Computed values

## SrSnTeO6 (P312, no. 149)
DFT (PBEsol) results
lowest q = 0 optical phonon frequency ν_opt (minus sign if imaginary): 124.3 cm-1

## ZrTiGeSi3 (C2, no. 5)
MACE-MPA-0 (machine-learned potential) results
lowest q = 0 optical phonon frequency ν_opt (minus sign if imaginary): 124.6 cm-1